First-principles data

Task: estimate the DFT (r2SCAN) result for amorphous Si₂N₂O with one added Ru atom (Fermi level at mid-gap) (remark: not checked against measurements; a learned potential made the glass; no lower charge was tried; the guest binds to a flaw of the glass in some cells).
Answer: energetically favored charge state -1 e

Q: What does DD-PBE0 on r2SCAN geometries give for amorphous GeO₂ with one added Mo atom (Fermi level at mid-gap) (remark: not checked against measurements; a learned potential made the glass; a higher charge may be more stable; this method may prefer other sites)?
A: The energetically favored charge state is 2 e.

Task: estimate the DD-PBE0 on r2SCAN geometries result for Ru interstitial in hydrogenated amorphous silicon nitride (a-SiN:H, 20 at.% H) (Fermi level at mid-gap) (remark: not checked against measurements; the glass is a bond-switching model).
Answer: energetically favored charge state 0.00 e

Task: estimate the HSE06 on r2SCAN geometries result for amorphous Si₄O₅N₂ with one added Y atom (Fermi level at mid-gap) (remark: not checked against measurements; a learned potential made the glass).
Answer: energetically favored charge state 1 e